DFT results

We ran r2SCAN+rVV10 on La6P3TeSe2 (No. 12) and found that its ρλ product along the least favorable axis is 29.0 ×10⁻¹⁶ Ω m². We ran r2SCAN on MoV2Ti2 (No. 12) and found that its ρλ product along the least favorable axis is 16.4 ×10⁻¹⁶ Ω m². We ran r2SCAN on AgPt4Ca5 (No. 123) and found that its ρλ product along the least favorable axis is 30.9 ×10⁻¹⁶ Ω m². We ran r2SCAN on Al2GaFe5 (No. 139) and found that its ρλ product along the least favorable axis is 11.4 ×10⁻¹⁶ Ω m² and its transport spin polarization is 72 %. We ran r2SCAN on Fe6MgP4 (No. 187) and found that its ρλ product along the least favorable axis is 41.9 ×10⁻¹⁶ Ω m² and its transport spin polarization is -44 %. When AuAgPd (No. 107) is calculated with r2SCAN, the ρλ product along the least favorable axis is 12.6 ×10⁻¹⁶ Ω m². We ran r2SCAN on Al5Ni6Mg (No. 71) and found that its ρλ product along the least favorable axis is 9.10 ×10⁻¹⁶ Ω m². When Zn2GaAl5 (Cmcm) is calculated with r2SCAN, the ρλ product along the least favorable axis is 11.9 ×10⁻¹⁶ Ω m².